DFT results

Calculations on a Si vacancy near the SiO2/4H-SiC(11-20) interface (site bonded to 3 C + 1 O, 4H-SiC region, 0.7 Å from interface 2) with HISS (remark: one site in one model; a metastable level in HSE06; the defect moves or rebonds away from this site; includes a wider rearrangement of the stack; its rebonding leaves an atom further out short of a bond; a broken-symmetry spin state; the same calculation in HSE06 missed its lab check) yield a Fermi level above the 4H-SiC VBM at which charge states +1 and 0 have equal formation energy of 3.16 eV and a Fermi level above the 4H-SiC VBM at which charge states 0 and -1 have equal formation energy of 2.14 eV.